Calculated properties

crystal & space group & case & functional & remark & result & lab value \\
\hline
NaAgIn2Se4 & Pc & 2 + 2 superlattice & PET-OMat-S+D3(BJ) (machine-learned potential) & - & bulk modulus 39 GPa & - \\
Al1 Ga1 O3 & Cm & periodic 2/2 multilayer & PBEsol & - & volume 13.8 Å³ per atom & - \\
Hf1 N2 Sc1 & P4/mmm & periodic 3/3 multilayer & LDA & - & density of states within about 0.4 eV of the Fermi level 0.194 states/eV per atom & - \\
Bi2 Se2 Te1 & - & isolated sheet, double layer, interlayer rotation 180°, Se–Se eclipsed across the interface & r2SCAN & - & ionization energy 5.98 eV & - \\
Bi1 Ni2 Sn1 & P$\bar{6}$m2 & periodic 1/1 multilayer & LAK & doubtful: it includes the strain energy of another functional's geometry & formation energy 0.12 eV per atom & - \\
Zr2CN & P-3m1 & 1 + 1 superlattice & TPSS & - & volume 12.6 Å³ per atom & - \\
ordered TaSn$_{0.5}$Si$_{0.5}$C$_{2}$ & P3m1 & periodic 2/2 multilayer & PBEsol & - & density of states within about 0.4 eV of the Fermi level 0.324 states/eV per atom & - \\
Co2AgCuSn4 & P2/m & - & PW91 & doubtful: it includes the strain energy of another functional's geometry & formation energy 0.01 eV per atom & - \\
Ba1 Li4 Na1 Si2 & Pmm2 & periodic 1/1 multilayer & PET-MAD-S 1.6 (machine-learned potential) & - & volume 22.4 Å³ per atom & - \\
Ge1 S2 Se2 Zn2 & P$\bar{4}$2m & periodic 2/2 multilayer & PET-MAD-S 1.6+D3(BJ) (machine-learned potential) & - & volume 22.4 Å³ per atom & - \\
LiCuF2 & P63/mmc & - & PBEsol & - & density 4.882 g/cm³; mean distance to the nearest neighbour 2.046 Å; lattice constant a 2.799 Å; lattice constant c 10.88 Å; mean distance from Cu to its 6 nearest neighbours 2.266 Å & - \\
ordered TiPtSi$_{0.5}$Ge$_{0.5}$ & P$\bar{4}$m2 & periodic 2/2 multilayer & LDA & - & formation energy -0.95 eV per atom & - \\
cubic lanthanum aluminate & Pm$\bar{3}$m & - & LDA & doubtful & hole mass (harmonic mean over directions) 0.899 m_e & - \\
As1 Mg3 P1 & Cmme & periodic 1/1 multilayer & PBE & - & hole mass (harmonic mean over directions) 0.483 m_e & - \\
VCo2Sn & Fm-3m & - & PBEsol & - & largest spin moment on one atom 1.015 μB & - \\
platinum (Pt) & P6$_{3}$/mmc & - & PBEsol & - & computed band gap 0.00 eV & Pt (phase not stated): band gap 0 eV (a metal, no gap) \\
Bi1 Sb1 Se1 Te2 & - & isolated sheet & PBE+D3(BJ) & doubtful & ionization energy 5.09 eV & - \\
Ge2SnSiO8 & P1 & 1 + 1 superlattice & MS2 & - & computed band gap 3.32 eV & - \\
Co3 Fe1 Mo1 Pt3 & P$\bar{4}$m2 & periodic 1/1 multilayer & SevenNet-l3i5 (machine-learned potential) & - & volume 13.2 Å³ per atom & - \\
tungsten mononitride (WN) & P6$_{3}$/mmc & - & BLYP & - & density of states within about 0.4 eV of the Fermi level 0.333 states/eV per atom & - \\
Au1 Sb4 & Ccce & - & r2SCAN+rVV10 & doubtful: it includes the strain energy of another functional's geometry & formation energy 0.17 eV per atom & - \\
Co2 Fe1 Mn1 & Immm & - & PBE & - & lattice constant a 2.828 Å; lattice constant b 4.065 Å; lattice constant c 8.041 Å; density 8.214 g/cm³; mean distance to the nearest neighbour 2.445 Å; mean distance from Co to its 8 nearest neighbours 2.467 Å & - \\
Pt1 S1 Se1 & - & isolated sheet, double layer, interlayer rotation 180°, Se–Se eclipsed across the interface & HSE06 & doubtful & electron affinity 5.07 eV & - \\
InTe & - & sheet, two layers, parallel, Te over Te & r2SCAN+D3(BJ) & - & lattice constant a 4.308 Å; mean distance to the nearest neighbour 2.813 Å; height between the outermost atoms 15.33 Å; spacing of the two layers' centres 9.789 Å & - \\
Ga1 S1 Sb1 Se2 & - & isolated sheet, double layer, interlayer rotation 180°, Se at the S top site & PBE+D3 & doubtful & ionization energy 5.36 eV & - \\
As1 Bi1 Li2 Mg2 & P2$_{1}$/m & periodic 4/4 multilayer & PET-OMat-S (machine-learned potential) & - & formation energy -0.50 eV per atom & - \\
ordered Cd$_{0.75}$Zn$_{0.25}$S$_{0.5}$Te$_{0.5}$ & Pm & - & PET-MAD-S 1.6 (machine-learned potential) & - & bulk modulus 49 GPa & - \\
SnS2 & - & sheet, two layers, turned 180°, S over S & LDA & - & electron affinity 5.65 eV & - \\
ordered InAl$_{0.5}$Ga$_{0.5}$O$_{3}$ & R3 & periodic 1/1 multilayer & PW91 & - & computed band gap 1.96 eV & - \\
Co1 Fe2 N1 Rh1 & P4/mmm & periodic 1/1 multilayer & PBE & - & computed band gap 0.00 eV & - \\
indium monosulfide (InS) & - & isolated sheet, parallel-stacked bilayer, S on top of In & MS2 & - & computed smallest direct gap 1.733 eV & - \\
Hf3Zr3AlSn & R3 & 1 + 1 superlattice & r2SCAN & - & volume 21.4 Å³ per atom & - \\